Ni$_{2}$Ge (#194)
functional: r²SCAN
lowest optical phonon at the zone centre (negative if imaginary): 98.20 cm⁻¹

Hg$_{3}$ZnSTe$_{3}$ (#160), biaxial ε$_{∥}$ = +1.2%, (11$\bar{2}$0) plane
functional: GGA-PBEsol
lowest optical phonon at the zone centre (negative if imaginary): 15.06 cm⁻¹

Ba$_{2}$IrCu (#38)
functional: GGA-PBEsol
lowest optical phonon at the zone centre (negative if imaginary): 48.59 cm⁻¹

GePb$_{2}$Te$_{3}$ (#164), P = 4 GPa
functional: GGA-PBEsol
lowest optical phonon at the zone centre (negative if imaginary): 58.49 cm⁻¹

Ba$_{2}$As (#139)
functional: MACE-MPA-0 (machine-learned potential)
lowest optical phonon at the zone centre (negative if imaginary): 22.45 cm⁻¹

CsOsF$_{6}$ (#148), [1$\bar{1}$00] axis strained uniaxially by -1.5%
functional: HSE
lowest optical phonon at the zone centre (negative if imaginary): 28.58 cm⁻¹

Ca$_{3}$BBiO$_{3}$ (#194)
functional: r2SCAN+D4
lowest optical phonon at the zone centre (negative if imaginary): 57.59 cm⁻¹
mean electronic relative permittivity: 5.397
long-wavelength refractive index (mean over directions): 2.323
birefringence (extraordinary less ordinary index): -0.139

W$_{2}$NiAl$_{3}$ (#166), keeping the Ta$_{2}$NiAl$_{3}$ lattice
functional: HSE
remark: doubtful
lowest optical phonon at the zone centre (negative if imaginary): 104.9 cm⁻¹

Ir$_{2}$AgZn$_{4}$ (#65)
functional: SevenNet-l3i5 (machine-learned potential)
lowest optical phonon at the zone centre (negative if imaginary): 42.85 cm⁻¹

Ba$_{2}$ZnSeO$_{6}$ (#225)
functional: PET-MAD-S 1.6+D3(BJ) (machine-learned potential)
lowest optical phonon at the zone centre (negative if imaginary): 134.0 cm⁻¹

BaCu$_{2}$P$_{2}$ (#129)
functional: HSE
lowest optical phonon at the zone centre (negative if imaginary): 83.18 cm⁻¹

orthorhombic GeS (#62)
functional: BEEF-vdW
lowest optical phonon at the zone centre (negative if imaginary): 43.11 cm⁻¹

SiSn (#187)
functional: GGA-PBEsol
lowest optical phonon at the zone centre (negative if imaginary): 43.26 cm⁻¹
mean lattice thermal conductivity at 300 K: 48.86 W/(m K)
lattice thermal conductivity across the c axis at 300 K: 53.91 W/(m K)
lattice thermal conductivity along the c axis at 300 K: 38.75 W/(m K)
mean lattice thermal conductivity at 300 K with a single isotope of each element: 56.10 W/(m K)

TiMg (#129)
functional: EAM (force field)
lowest optical phonon at the zone centre (negative if imaginary): 125.7 cm⁻¹

Ti$_{3}$VGa$_{2}$N$_{2}$ (#156)
functional: MACE-MPA-0 (machine-learned potential)
lowest optical phonon at the zone centre (negative if imaginary): 82.13 cm⁻¹

Cd$_{3}$GeN (#221), keeping the Mg$_{3}$GeN lattice
functional: PET-MAD-S 1.6 (machine-learned potential)
lowest optical phonon at the zone centre (negative if imaginary): 49.34 cm⁻¹